Calculated properties

Calculations on ZrTi3C2S2 in P3m1 with DFT-r2SCAN yield a formation enthalpy of -1.4 eV atom⁻¹.

Calculations on rhombohedral Tl4AgNp3S8 in No. 166 with r2SCAN+rVV10 yield a formation enthalpy of -1.2 eV atom⁻¹.

Calculations on monoclinic Cu2SbF8 in No. 12 with r2SCAN+U yield a formation enthalpy of -2.1 eV atom⁻¹.

With DFT-r2SCAN, we obtain for tetragonal Sc4Co3Ga16 in No. 123 a formation enthalpy of -0.5 eV atom⁻¹.